Relaxed structures from a DFT study of Ni on W's site beside an adatom of H in free-standing monolayer 2H-WS2

They can include metastable forms and reference structures, such as a clean host or a free molecule. Learned potentials proposed many of the starting structures, and made any amorphous part.

A slab (HNiS72W35, charge -1), relaxed in HSE06:
109
Lattice="18.9535 0 0 -9.4768 16.4142 0 0 0 19" pbc="T T F"
S 3.161 1.825 7.325
S -0.014 1.896 7.34
S 1.581 4.625 7.325
S -7.842 15.453 7.34
S -4.68 15.471 7.323
S 6.329 1.82 7.352
S 9.483 1.82 7.38
S 12.628 1.815 7.411
S 15.748 1.799 7.424
S -1.598 4.581 7.355
S 4.741 4.572 7.353
S 7.9 4.561 7.373
S 11.055 4.557 7.388
S 14.207 4.559 7.397
S -3.162 7.302 7.378
S -0.002 7.317 7.369
S 3.164 7.319 7.37
S 6.318 7.302 7.38
S 9.474 7.295 7.387
S 12.634 7.294 7.386
S -4.733 10.024 7.377
S -1.57 10.035 7.376
S 1.591 10.047 7.384
S 4.746 10.05 7.398
S 7.886 10.029 7.41
S 11.052 10.023 7.396
S -6.308 12.739 7.354
S 9.433 12.738 7.422
S -3.141 12.753 7.368
S 0.021 12.768 7.383
S 3.19 12.784 7.421
S -1.555 15.495 7.369
S 1.6 15.5 7.398
S 6.351 12.802 7.452
S 4.785 15.514 7.454
S 8.137 15.642 7.771
Ni 0.507 0.292 8.737
W 4.736 2.734 8.892
W 7.892 2.732 8.925
W 1.566 2.813 8.862
W 17.282 2.781 8.929
W -3.154 5.489 8.94
W 0.002 5.485 8.915
W 3.158 5.484 8.913
W 6.312 5.469 8.925
W 9.473 5.469 8.94
W 12.629 5.476 8.947
W -4.735 8.209 8.941
W -1.581 8.215 8.933
W 1.581 8.217 8.932
W 4.738 8.211 8.941
W 11.057 8.199 8.946
W -6.3 10.938 8.939
W -3.152 10.937 8.933
W 0.006 10.946 8.94
W 11.05 13.576 8.928
W -4.725 13.673 8.913
W -1.569 13.674 8.931
W -6.256 16.363 8.861
W -3.148 16.406 8.911
W 0.003 16.412 8.941
W 11.044 2.737 8.951
W 14.194 2.746 8.972
W 7.893 8.196 8.951
W 3.162 10.944 8.958
W 6.309 10.942 8.977
W 9.475 10.919 8.97
W 1.583 13.68 8.958
W 4.753 13.687 9.005
W 3.153 16.407 8.978
W 15.752 0.053 9.063
W 7.923 13.616 9.062
S -0.006 1.739 10.311
S -7.97 15.537 10.312
S 3.132 1.807 10.409
S 6.299 1.821 10.466
S 9.458 1.823 10.497
S 12.607 1.833 10.524
S 4.727 4.544 10.467
S -1.568 4.58 10.497
S 1.576 4.568 10.472
S 7.885 4.552 10.486
S 11.047 4.563 10.504
S 14.21 4.588 10.508
S -3.153 7.305 10.499
S 0.001 7.298 10.483
S 3.155 7.292 10.487
S 6.308 7.279 10.497
S 9.475 7.285 10.503
S 12.639 7.297 10.503
S -4.727 10.031 10.499
S -1.576 10.033 10.494
S 1.575 10.028 10.503
S 4.728 10.016 10.518
S 7.891 10.002 10.523
S 11.079 10.012 10.507
S -6.293 12.765 10.496
S -3.155 12.766 10.482
S -0.005 12.764 10.503
S 3.148 12.76 10.528
S -4.732 15.494 10.47
S -1.585 15.5 10.486
S 1.56 15.5 10.518
S 15.767 1.892 10.556
S 6.303 12.725 10.576
S 9.522 12.708 10.554
S 4.694 15.508 10.578
S 7.87 15.485 10.688
H 7.072 15.022 11.677

A slab (HNiS72W35, charge -1, net moment 2 μB), relaxed in HSE06:
109
Lattice="18.9535 0 0 -9.4768 16.4142 0 0 0 19" pbc="T T F"
S 3.191 1.839 7.34
S 0.019 1.921 7.334
S 1.598 4.63 7.333
S -4.704 15.486 7.343
S 6.339 1.824 7.365
S 9.491 1.819 7.386
S 12.644 1.808 7.408
S 15.801 1.771 7.432
S 14.219 4.544 7.393
S -1.583 4.601 7.353
S 4.753 4.578 7.362
S 7.909 4.56 7.379
S 11.065 4.552 7.391
S -3.164 7.304 7.381
S 0 7.324 7.369
S 3.166 7.322 7.372
S 6.323 7.302 7.385
S 9.48 7.293 7.391
S 12.638 7.289 7.388
S -4.743 10.03 7.384
S -1.581 10.039 7.38
S 1.58 10.044 7.386
S 4.736 10.038 7.398
S 7.886 10.025 7.412
S 11.051 10.024 7.401
S 9.434 12.742 7.428
S -6.324 12.756 7.371
S -3.156 12.761 7.378
S 0.004 12.767 7.388
S 3.164 12.767 7.417
S 6.32 12.769 7.444
S -7.884 15.485 7.367
S -1.567 15.497 7.377
S 1.585 15.494 7.402
S 4.737 15.481 7.437
S 8.011 15.561 7.727
Ni 0.489 0.339 8.786
W 4.753 2.746 8.909
W 7.906 2.734 8.934
W -1.59 2.803 8.916
W 1.62 2.824 8.879
W -3.154 5.482 8.938
W 0.008 5.498 8.917
W 3.167 5.497 8.92
W 6.324 5.472 8.933
W 9.482 5.467 8.944
W 12.643 5.467 8.947
W -4.738 8.209 8.943
W -1.581 8.217 8.936
W 1.58 8.219 8.936
W 4.737 8.209 8.945
W 11.061 8.196 8.95
W -6.31 10.944 8.947
W -3.161 10.941 8.939
W -0.005 10.945 8.945
W 11.037 13.606 8.939
W -4.738 13.681 8.926
W -1.58 13.676 8.939
W -6.259 16.409 8.888
W -3.152 16.409 8.924
W -0.003 16.411 8.947
W 11.06 2.73 8.953
W 14.219 2.729 8.964
W 7.898 8.195 8.954
W 3.151 10.936 8.961
W 6.298 10.924 8.978
W 9.472 10.919 8.974
W 1.57 13.672 8.962
W 4.723 13.663 9.002
W 3.143 16.404 8.978
W 6.249 16.375 9.038
W 7.886 13.585 9.054
S -7.99 15.561 10.338
S 0.019 1.807 10.359
S 3.166 1.832 10.443
S 6.316 1.825 10.478
S 9.472 1.822 10.503
S 12.631 1.828 10.523
S 15.823 1.846 10.514
S -1.56 4.59 10.493
S 1.59 4.588 10.479
S 4.74 4.56 10.478
S 7.898 4.554 10.494
S 11.06 4.558 10.505
S 14.225 4.565 10.506
S -3.155 7.302 10.498
S 0.001 7.305 10.489
S 3.156 7.299 10.495
S 6.314 7.282 10.502
S 9.482 7.283 10.507
S 12.644 7.289 10.505
S -4.735 10.032 10.503
S -1.585 10.033 10.5
S 1.565 10.026 10.507
S 4.719 10.007 10.523
S 7.89 10 10.526
S 11.073 10.011 10.511
S 3.128 12.746 10.534
S -6.31 12.775 10.503
S -3.166 12.769 10.491
S -0.017 12.762 10.509
S -4.739 15.505 10.483
S -1.589 15.501 10.496
S 1.552 15.496 10.521
S 6.275 12.7 10.576
S 9.512 12.712 10.554
S 4.666 15.48 10.576
S 7.834 15.436 10.67
H 7.04 14.986 11.667

A slab (HNiS72W35, charge -1), relaxed in HSE06:
109
Lattice="18.9535 0 0 -9.4768 16.4142 0 0 0 19" pbc="T T F"
S 15.79 1.827 7.736
S -1.581 4.623 7.734
S 4.682 15.472 7.733
S 6.321 1.812 7.826
S 9.468 1.82 7.788
S 12.622 1.82 7.759
S 0.012 1.889 7.763
S 1.6 4.571 7.77
S 4.745 4.553 7.811
S 7.897 4.556 7.797
S 11.052 4.562 7.78
S 14.211 4.573 7.76
S -3.164 7.321 7.777
S 0.004 7.313 7.778
S 3.164 7.298 7.788
S 6.321 7.293 7.796
S 9.48 7.298 7.797
S 12.635 7.305 7.788
S -1.59 10.047 7.793
S 1.573 10.034 7.784
S 4.738 10.024 7.788
S 7.906 10.028 7.81
S 11.068 10.034 7.826
S -4.745 10.053 7.81
S 6.318 12.743 7.77
S -3.193 12.786 7.841
S -0.02 12.767 7.793
S 3.145 12.754 7.778
S -1.601 15.497 7.81
S 1.555 15.494 7.777
S 7.847 15.46 7.763
S 3.203 1.783 7.852
S 9.533 12.749 7.852
S -6.351 12.809 7.883
S -4.791 15.51 7.883
S -8.144 15.645 8.234
Ni 18.443 0.295 9.16
W 11.059 2.733 9.331
W 14.214 2.736 9.3
W -1.575 2.816 9.275
W -3.159 5.486 9.32
W -0.002 5.482 9.325
W 9.48 5.469 9.348
W 12.64 5.47 9.332
W -4.737 8.211 9.349
W -1.579 8.216 9.339
W 1.583 8.213 9.341
W 4.737 8.208 9.35
W -0.002 10.944 9.349
W 3.155 10.937 9.341
W 1.571 13.673 9.339
W 4.728 13.674 9.325
W -0.003 16.411 9.349
W 3.147 16.407 9.319
W 6.25 16.37 9.274
W 4.759 2.742 9.39
W 7.909 2.736 9.361
W 1.672 2.779 9.352
W 3.154 5.486 9.353
W 6.324 5.475 9.357
W 7.897 8.2 9.357
W 11.061 8.197 9.361
W -6.305 10.939 9.395
W -3.158 10.942 9.372
W 6.303 10.94 9.352
W 9.481 10.921 9.39
W 7.906 13.576 9.352
W -4.749 13.685 9.434
W -1.579 13.678 9.372
W -3.149 16.405 9.395
W 3.205 0.045 9.507
W 11.04 13.616 9.507
S -0.002 1.761 10.739
S 7.95 15.535 10.739
S 15.812 1.813 10.821
S 6.351 1.833 10.938
S 9.497 1.823 10.905
S 12.651 1.822 10.873
S 14.224 4.547 10.873
S -1.58 4.573 10.881
S 1.568 4.584 10.913
S 4.745 4.589 10.921
S 7.908 4.563 10.913
S 11.068 4.553 10.893
S -3.154 7.292 10.894
S 0 7.298 10.891
S 3.155 7.305 10.909
S 6.315 7.297 10.912
S 9.478 7.284 10.913
S 12.646 7.278 10.905
S -4.722 10.01 10.931
S -1.57 10.024 10.912
S 1.579 10.031 10.903
S 4.728 10.03 10.908
S 7.875 10.011 10.921
S 11.065 9.998 10.938
S -3.138 12.755 10.946
S 0.01 12.761 10.912
S 3.157 12.765 10.891
S 6.291 12.764 10.912
S -1.553 15.499 10.93
S 1.585 15.499 10.894
S 4.726 15.496 10.881
S 3.191 1.893 10.981
S -6.286 12.705 11.01
S 9.432 12.704 10.981
S -4.668 15.506 11.01
H -8.82 16.039 11.147
S -7.657 15.363 11.267

A slab (HNiS72W35, charge -1, net moment 4 μB), relaxed in HSE06:
109
Lattice="18.9535 0 0 -9.4768 16.4142 0 0 0 19" pbc="T T F"
S -0.022 1.961 7.308
S -7.789 15.413 7.307
S 3.179 1.835 7.354
S 6.336 1.824 7.388
S 9.488 1.823 7.415
S 12.642 1.815 7.443
S 14.213 4.549 7.429
S -1.597 4.603 7.398
S 1.588 4.607 7.372
S 4.748 4.575 7.389
S 7.906 4.564 7.407
S 11.06 4.557 7.424
S -3.163 7.304 7.415
S 0 7.318 7.401
S 3.163 7.314 7.402
S 6.323 7.305 7.415
S 9.477 7.299 7.423
S 12.634 7.294 7.423
S -4.733 10.022 7.415
S -1.574 10.034 7.411
S 1.583 10.04 7.418
S 4.737 10.037 7.431
S 7.893 10.04 7.442
S 11.047 10.033 7.428
S -6.288 12.73 7.397
S -3.139 12.754 7.401
S 0.01 12.765 7.418
S 3.163 12.769 7.449
S -4.692 15.485 7.371
S -1.56 15.496 7.402
S 1.585 15.498 7.432
S 15.796 1.779 7.475
S 6.304 12.772 7.47
S 9.439 12.789 7.473
S 4.736 15.488 7.471
S 7.98 15.55 7.716
Ni 0.346 0.199 8.713
W 3.198 -0.001 8.898
W 4.743 2.738 8.931
W 1.599 2.769 8.899
W 0.002 5.493 8.95
W 3.162 5.485 8.948
W -4.718 13.669 8.949
W -3.145 16.409 8.947
W 9.473 -0.002 8.975
W 7.9 2.736 8.96
W 11.054 2.735 8.985
W 14.214 2.738 9.002
W -1.573 2.794 8.954
W -3.163 5.487 8.976
W 6.32 5.473 8.96
W 9.477 5.471 8.975
W 12.636 5.472 8.983
W -4.737 8.208 8.978
W -1.578 8.215 8.97
W 1.58 8.213 8.967
W 4.736 8.205 8.975
W 7.896 8.206 8.984
W 11.057 8.206 8.982
W -6.306 10.931 8.975
W -3.151 10.94 8.97
W 0 10.942 8.976
W 3.151 10.936 8.993
W 6.302 10.929 9.009
W 9.478 10.94 9.001
W -7.844 13.654 8.953
W -1.574 13.676 8.967
W 1.57 13.675 8.993
W 4.718 13.667 9.035
W 3.139 16.407 9.011
W 7.835 13.614 9.084
W 6.231 16.392 9.085
S -0.007 1.82 10.422
S -7.904 15.497 10.421
S 3.152 1.819 10.463
S 6.308 1.823 10.502
S 9.464 1.825 10.531
S -1.568 4.593 10.523
S 1.586 4.556 10.493
S 4.734 4.551 10.503
S 7.891 4.556 10.523
S 11.052 4.562 10.538
S 14.216 4.572 10.545
S -3.155 7.305 10.534
S 0.004 7.299 10.523
S 3.154 7.287 10.523
S 6.313 7.283 10.531
S 9.477 7.29 10.537
S 12.638 7.296 10.538
S -4.728 10.03 10.534
S -1.579 10.031 10.532
S 1.568 10.021 10.539
S 11.068 10.025 10.544
S -6.283 12.76 10.523
S -3.154 12.768 10.522
S -0.014 12.761 10.539
S -4.738 15.509 10.492
S -1.589 15.502 10.523
S 12.623 1.833 10.556
S 15.818 1.861 10.556
S 4.72 10.005 10.551
S 7.899 10.016 10.555
S 3.124 12.746 10.566
S 6.26 12.701 10.614
S 9.521 12.767 10.555
S 1.547 15.499 10.552
S 4.653 15.484 10.615
S 7.807 15.448 10.725
H 6.991 14.974 11.693

A slab (HNiS72W35, charge -1, net moment 2 μB), relaxed in HSE06:
109
Lattice="18.9535 0 0 -9.4768 16.4142 0 0 0 19" pbc="T T F"
S 7.74 15.384 7.715
S 9.475 1.825 7.823
S 12.631 1.822 7.794
S 15.814 1.816 7.777
S 0.047 1.921 7.772
S -1.572 4.607 7.786
S 1.612 4.583 7.819
S 4.754 4.564 7.847
S 7.905 4.563 7.833
S 11.059 4.565 7.816
S 14.22 4.566 7.798
S -3.161 7.314 7.817
S 0.003 7.311 7.818
S 3.163 7.301 7.827
S 6.325 7.299 7.834
S 9.484 7.304 7.834
S 12.637 7.307 7.826
S -1.593 10.043 7.83
S 1.565 10.029 7.822
S 4.725 10.015 7.823
S 7.908 10.034 7.84
S -4.746 10.051 7.847
S 3.123 12.743 7.807
S 6.274 12.712 7.804
S -0.026 12.763 7.828
S -1.597 15.5 7.841
S 1.546 15.492 7.809
S 4.659 15.465 7.771
S 3.208 1.805 7.885
S 6.33 1.821 7.858
S 11.061 10.047 7.857
S -6.334 12.806 7.906
S -3.186 12.784 7.87
S 9.517 12.792 7.887
S -4.772 15.517 7.905
S -8.061 15.62 8.198
Ni 18.496 0.168 9.134
W 14.228 2.727 9.337
W -1.535 2.779 9.318
W 6.254 16.351 9.304
W 9.474 -0.001 9.383
W 7.916 2.742 9.396
W 11.068 2.735 9.367
W 1.663 2.778 9.391
W 4.769 2.753 9.423
W -3.155 5.479 9.359
W 0.005 5.485 9.368
W 3.165 5.493 9.394
W 6.333 5.482 9.395
W 9.488 5.474 9.385
W 12.646 5.47 9.369
W -4.736 8.21 9.387
W -1.58 8.214 9.38
W 1.579 8.212 9.383
W 4.736 8.206 9.389
W 7.902 8.21 9.393
W 11.063 8.208 9.396
W -6.313 10.943 9.427
W -3.16 10.945 9.407
W -0.009 10.942 9.387
W 3.143 10.934 9.379
W 6.297 10.921 9.385
W 9.475 10.943 9.417
W 7.836 13.617 9.365
W -1.58 13.681 9.405
W 1.562 13.671 9.374
W 4.699 13.657 9.356
W -3.142 16.411 9.425
W 3.134 16.406 9.352
W 3.229 0.058 9.53
W -7.875 13.653 9.519
W -4.739 13.689 9.46
S 0.022 1.811 10.843
S 7.835 15.462 10.843
S 9.503 1.826 10.939
S 12.659 1.82 10.908
S 15.834 1.793 10.853
S 14.231 4.538 10.911
S -1.575 4.559 10.912
S 1.582 4.589 10.949
S 7.917 4.568 10.95
S 11.075 4.554 10.93
S -3.154 7.287 10.933
S -0.002 7.297 10.935
S 9.484 7.292 10.948
S 12.646 7.282 10.941
S 1.571 10.029 10.943
S 4.72 10.025 10.946
S 6.263 12.743 10.933
S 0.003 12.761 10.949
S 3.138 12.759 10.931
S 1.578 15.499 10.929
S 4.705 15.489 10.904
S 6.358 1.838 10.972
S 3.199 1.903 11.011
S 4.756 4.593 10.96
S 3.156 7.308 10.951
S 6.322 7.303 10.95
S -4.727 10.013 10.964
S -1.576 10.024 10.951
S 7.883 10.025 10.956
S 11.054 10.017 10.97
S -6.28 12.718 11.032
S -3.138 12.758 10.979
S 9.426 12.763 10.981
S -4.658 15.51 11.037
S -1.552 15.502 10.964
H -8.807 16.059 11.128
S -7.638 15.394 11.285

A slab (HNiS72W35, charge -1, net moment 2 μB), relaxed in HSE06:
109
Lattice="18.9535 0 0 -9.4768 16.4142 0 0 0 19" pbc="T T F"
S -0.052 1.93 7.343
S -7.743 15.384 7.308
S 3.135 1.811 7.371
S 6.319 1.818 7.388
S 9.475 1.823 7.416
S 12.62 1.821 7.444
S -1.613 4.59 7.403
S 1.57 4.606 7.375
S 4.731 4.561 7.39
S 7.891 4.561 7.409
S 11.046 4.561 7.424
S 14.197 4.565 7.433
S -3.165 7.302 7.416
S -0.004 7.312 7.407
S 3.16 7.312 7.407
S 6.314 7.302 7.416
S 9.468 7.3 7.424
S 12.627 7.297 7.424
S -4.726 10.014 7.414
S -1.566 10.029 7.413
S 1.591 10.041 7.42
S 4.745 10.046 7.435
S 7.891 10.041 7.443
S 11.046 10.03 7.428
S -6.274 12.711 7.395
S -3.124 12.743 7.4
S 0.023 12.763 7.418
S -4.661 15.464 7.367
S -1.55 15.491 7.403
S 1.594 15.5 7.43
S 15.742 1.813 7.458
S 3.181 12.781 7.451
S 6.332 12.796 7.481
S 9.443 12.783 7.468
S 4.765 15.517 7.481
S 8.055 15.612 7.753
Ni 0.448 0.164 8.731
W 4.721 2.724 8.931
W 1.527 2.777 8.908
W 3.152 5.476 8.949
W -4.7 13.655 8.949
W -6.262 16.346 8.898
W -3.137 16.405 8.948
W 7.883 2.732 8.961
W 11.036 2.74 8.986
W 14.184 2.751 9.006
W 17.293 2.777 8.965
W -3.167 5.493 8.981
W -0.007 5.486 8.955
W 6.304 5.467 8.961
W 9.463 5.472 8.976
W 12.619 5.48 8.984
W -4.737 8.205 8.979
W -1.58 8.211 8.973
W 1.578 8.213 8.97
W 4.735 8.208 8.977
W 7.889 8.205 8.985
W 11.05 8.207 8.983
W -6.298 10.919 8.975
W -3.144 10.933 8.971
W 0.008 10.941 8.977
W 3.159 10.944 8.993
W 6.313 10.942 9.011
W 9.478 10.939 9.001
W -7.838 13.618 8.955
W -1.563 13.669 8.967
W 1.581 13.679 8.992
W 4.738 13.686 9.035
W 0.001 16.412 8.975
W 3.142 16.412 9.01
W 15.729 0.059 9.092
W 7.876 13.651 9.084
S -0.025 1.785 10.404
S 3.111 1.79 10.446
S -7.846 15.458 10.436
S 6.291 1.818 10.503
S 9.45 1.825 10.532
S 4.718 4.536 10.503
S -1.583 4.584 10.532
S 1.571 4.558 10.501
S 7.876 4.553 10.522
S 11.036 4.566 10.54
S 14.197 4.589 10.547
S -3.157 7.305 10.54
S 0 7.296 10.525
S 3.152 7.285 10.523
S 6.305 7.28 10.532
S 9.468 7.29 10.538
S 12.63 7.3 10.54
S -4.722 10.023 10.537
S -1.572 10.028 10.534
S 1.577 10.024 10.54
S 11.068 10.023 10.544
S -6.268 12.741 10.524
S -3.139 12.757 10.524
S -0.001 12.761 10.539
S -4.71 15.486 10.499
S -1.579 15.497 10.523
S 12.599 1.836 10.558
S 15.76 1.899 10.586
S 4.728 10.015 10.551
S 7.898 10.017 10.556
S 6.287 12.729 10.605
S 3.142 12.759 10.563
S 9.523 12.76 10.561
S 1.556 15.501 10.553
S 4.677 15.511 10.607
S 7.831 15.5 10.726
H 7.019 15.018 11.692

A slab (HNiS72W35, charge -2, net moment 1 μB), relaxed in r2SCAN+rVV10:
109
Lattice="19.0199 0 0 -9.5099 16.4717 0 0 0 19" pbc="T T F"
S 3.192 1.842 7.324
S -0.012 1.902 7.328
S 1.589 4.632 7.327
S -7.868 15.507 7.328
S -4.703 15.53 7.326
S 6.358 1.826 7.359
S 9.52 1.824 7.386
S 12.677 1.816 7.415
S 15.818 1.791 7.432
S -1.598 4.602 7.351
S 4.762 4.591 7.359
S 7.931 4.578 7.379
S 11.097 4.571 7.394
S 14.261 4.568 7.401
S -3.174 7.325 7.383
S -0.003 7.341 7.372
S 3.173 7.343 7.373
S 6.341 7.33 7.386
S 9.508 7.324 7.394
S 12.678 7.319 7.392
S -4.752 10.059 7.383
S -1.58 10.068 7.379
S 1.59 10.077 7.387
S 4.754 10.079 7.402
S 7.912 10.069 7.415
S 11.088 10.065 7.401
S -6.323 12.785 7.351
S -3.153 12.797 7.372
S 0.013 12.808 7.387
S 3.183 12.818 7.423
S 6.345 12.832 7.446
S 9.461 12.802 7.432
S -1.564 15.546 7.373
S 1.597 15.548 7.402
S 4.777 15.549 7.446
S 8.097 15.655 7.764
Ni 0.536 0.308 8.748
W 4.759 2.747 8.903
W 7.925 2.741 8.935
W 1.606 2.816 8.868
W 17.366 2.803 8.927
W -3.159 5.503 8.947
W 0.001 5.503 8.92
W 3.165 5.505 8.921
W 6.338 5.491 8.935
W 9.509 5.489 8.95
W -4.752 8.237 8.949
W -1.587 8.242 8.941
W 1.584 8.243 8.94
W -6.323 10.983 8.947
W -3.164 10.974 8.941
W -0.001 10.98 8.949
W 11.111 13.637 8.927
W -4.743 13.719 8.92
W -1.578 13.72 8.94
W -6.267 16.453 8.868
W -3.159 16.458 8.921
W 11.088 2.742 8.96
W 14.254 2.745 8.978
W 12.678 5.493 8.955
W 4.75 8.237 8.95
W 7.92 8.23 8.96
W 11.097 8.232 8.955
W 3.163 10.976 8.968
W 6.32 10.977 8.985
W 9.505 10.97 8.978
W 1.578 13.721 8.968
W 4.747 13.721 9.012
W -0.001 16.465 8.95
W 3.157 16.454 8.985
W 15.778 0.016 9.06
W 7.905 13.655 9.06
S -0.008 1.744 10.318
S -8.002 15.592 10.318
S 3.163 1.825 10.433
S 6.328 1.825 10.479
S 9.495 1.827 10.51
S 12.659 1.833 10.534
S -1.568 4.594 10.509
S 1.583 4.577 10.481
S 4.746 4.566 10.479
S 7.916 4.569 10.5
S 11.09 4.577 10.516
S 14.266 4.595 10.518
S -3.164 7.327 10.51
S 0 7.32 10.495
S 3.162 7.314 10.501
S 6.331 7.308 10.51
S 9.51 7.314 10.516
S 12.684 7.322 10.515
S 4.736 10.045 10.532
S 7.918 10.045 10.535
S -4.746 10.066 10.51
S -1.586 10.064 10.509
S 1.573 10.057 10.517
S 11.113 10.056 10.518
S -6.315 12.815 10.509
S -3.169 12.81 10.495
S -0.013 12.804 10.517
S 3.144 12.795 10.544
S 1.558 15.549 10.531
S -4.753 15.552 10.481
S -1.594 15.551 10.501
S 15.841 1.879 10.551
S 6.301 12.759 10.591
S 9.548 12.778 10.551
S 4.691 15.547 10.592
S 7.874 15.526 10.685
H 7.073 15.063 11.676

A slab (HNiS72W35, charge -2, net moment 1 μB), relaxed in r2SCAN+rVV10:
109
Lattice="19.0199 0 0 -9.5099 16.4717 0 0 0 19" pbc="T T F"
S 7.819 15.443 7.712
S 9.502 1.827 7.824
S 12.674 1.826 7.791
S 15.864 1.827 7.768
S 0.028 1.94 7.777
S -1.583 4.64 7.782
S 1.607 4.601 7.819
S 7.924 4.572 7.836
S 11.095 4.578 7.816
S 14.27 4.587 7.797
S -3.174 7.348 7.816
S 0.002 7.344 7.819
S 3.173 7.328 7.829
S 6.342 7.319 7.836
S 9.514 7.324 7.835
S 12.681 7.331 7.826
S -4.763 10.09 7.846
S -1.598 10.084 7.83
S 1.573 10.069 7.822
S 4.747 10.055 7.823
S 7.931 10.062 7.843
S -0.024 12.811 7.827
S 3.145 12.793 7.807
S 6.317 12.766 7.794
S 1.557 15.546 7.808
S 4.698 15.524 7.761
S -1.61 15.553 7.844
S 3.198 1.8 7.899
S 6.339 1.82 7.864
S 4.76 4.57 7.851
S 11.107 10.072 7.858
S -3.204 12.831 7.874
S 9.561 12.8 7.872
S -6.373 12.859 7.908
S -4.807 15.565 7.909
S -8.17 15.712 8.255
Ni 18.52 0.29 9.13
W 14.278 2.738 9.336
W -1.557 2.81 9.315
W 6.297 16.412 9.298
W 7.936 2.745 9.402
W 11.104 2.74 9.369
W 1.665 2.808 9.411
W 4.772 2.751 9.435
W -3.167 5.508 9.363
W 0.001 5.512 9.375
W 3.167 5.513 9.399
W 6.346 5.495 9.401
W 9.517 5.488 9.389
W 12.689 5.487 9.372
W -4.753 8.243 9.391
W -1.586 8.25 9.384
W 1.585 8.247 9.387
W 4.751 8.238 9.394
W 7.925 8.231 9.398
W 11.101 8.229 9.401
W -6.329 10.987 9.431
W -3.172 10.984 9.412
W -0.007 10.985 9.39
W 3.16 10.975 9.382
W 6.317 10.973 9.39
W 9.513 10.968 9.421
W 7.911 13.626 9.36
W -1.587 13.727 9.41
W 1.572 13.72 9.376
W 4.736 13.714 9.353
W -3.164 16.461 9.434
W -0.003 16.467 9.387
W 3.157 16.46 9.351
W 3.22 0.035 9.541
W -4.767 13.737 9.468
W 11.078 13.676 9.53
S 7.954 15.566 10.783
S 9.534 1.828 10.947
S 12.705 1.823 10.91
S 15.885 1.803 10.856
S 0.021 1.859 10.874
S -1.585 4.584 10.925
S 11.112 4.566 10.937
S 14.28 4.555 10.916
S -3.166 7.319 10.942
S -0.003 7.332 10.944
S 12.691 7.304 10.949
S 3.163 12.812 10.933
S 6.308 12.807 10.942
S 4.748 15.549 10.906
S 1.593 15.553 10.934
S 6.371 1.837 10.984
S 3.194 1.894 11.023
S 1.58 4.62 10.967
S 4.763 4.603 10.971
S 7.938 4.579 10.958
S 3.165 7.337 10.959
S 6.339 7.325 10.959
S 9.514 7.312 10.956
S 11.1 10.043 10.977
S -4.745 10.052 10.974
S -1.58 10.065 10.96
S 1.58 10.071 10.951
S 4.74 10.067 10.954
S 7.906 10.052 10.962
S -6.317 12.764 11.046
S -3.154 12.803 10.988
S 0.007 12.809 10.957
S 9.456 12.77 11.001
S -1.56 15.554 10.973
S -4.689 15.557 11.054
H -8.851 16.182 11.072
S -7.725 15.445 11.288

A slab (HNiS72W35, charge -2, net moment 1 μB), relaxed in r2SCAN+rVV10:
109
Lattice="19.0199 0 0 -9.5099 16.4717 0 0 0 19" pbc="T T F"
S -0.046 1.971 7.305
S 1.581 4.64 7.35
S -7.834 15.457 7.327
S 3.149 1.815 7.351
S 6.341 1.82 7.377
S 9.512 1.824 7.406
S 12.673 1.82 7.435
S 15.811 1.808 7.446
S -1.613 4.62 7.378
S 4.748 4.579 7.376
S 7.922 4.572 7.399
S 11.091 4.57 7.415
S 14.255 4.575 7.422
S -3.174 7.334 7.404
S 3.173 7.347 7.393
S 6.337 7.325 7.406
S 9.504 7.319 7.416
S 12.677 7.318 7.415
S -0.003 7.35 7.392
S -4.746 10.056 7.406
S -1.574 10.072 7.403
S 1.598 10.085 7.408
S 4.764 10.086 7.424
S 7.914 10.065 7.437
S 11.09 10.057 7.425
S -6.317 12.767 7.385
S -3.146 12.794 7.395
S 0.023 12.812 7.409
S 3.203 12.829 7.446
S -4.7 15.519 7.356
S -1.56 15.545 7.395
S 1.607 15.553 7.423
S 6.376 12.848 7.475
S 9.475 12.789 7.454
S 4.806 15.566 7.474
S 8.176 15.698 7.804
Ni 0.494 0.282 8.714
W 4.735 2.733 8.918
W 1.54 2.807 8.884
W 17.352 2.81 8.947
W -0.003 5.514 8.94
W 3.164 5.505 8.938
W -4.735 13.71 8.947
W -6.308 16.401 8.889
W -3.159 16.458 8.941
W 7.912 2.736 8.954
W 11.081 2.743 8.98
W 14.247 2.752 8.998
W -3.168 5.516 8.97
W 6.327 5.482 8.953
W 9.501 5.484 8.97
W 12.672 5.493 8.978
W -4.751 8.237 8.974
W -1.585 8.247 8.964
W 1.586 8.249 8.96
W 4.752 8.24 8.969
W 7.917 8.223 8.981
W 11.094 8.226 8.979
W -6.316 10.969 8.973
W -3.159 10.974 8.966
W 0.008 10.985 8.971
W 3.174 10.984 8.988
W 6.332 10.983 9.007
W 9.508 10.96 9.002
W 11.11 13.621 8.963
W -1.572 13.719 8.962
W 1.59 13.727 8.988
W 4.771 13.734 9.034
W 0.003 16.466 8.97
W 3.169 16.462 9.006
W 15.81 0.048 9.088
W 7.945 13.666 9.092
S -0.021 1.804 10.381
S 3.118 1.801 10.435
S -7.942 15.535 10.411
S 6.308 1.822 10.497
S 9.487 1.827 10.529
S -1.578 4.608 10.526
S 1.577 4.581 10.492
S 4.732 4.551 10.495
S 7.905 4.563 10.519
S 11.082 4.575 10.537
S 14.259 4.599 10.542
S -3.164 7.334 10.536
S 0.003 7.328 10.517
S 3.163 7.316 10.518
S 6.325 7.3 10.529
S 9.504 7.307 10.537
S 12.681 7.32 10.538
S 11.114 10.046 10.544
S -4.739 10.062 10.537
S -1.577 10.069 10.531
S 1.583 10.064 10.537
S -6.304 12.795 10.534
S -3.16 12.808 10.521
S -0.001 12.809 10.538
S -4.752 15.546 10.498
S -1.59 15.552 10.521
S 12.654 1.837 10.555
S 15.834 1.898 10.577
S 7.918 10.037 10.558
S 4.745 10.051 10.551
S 3.162 12.806 10.561
S 6.325 12.773 10.612
S 9.559 12.76 10.584
S 1.569 15.555 10.551
S 4.716 15.563 10.609
S 7.909 15.546 10.725
H 7.087 15.074 11.695
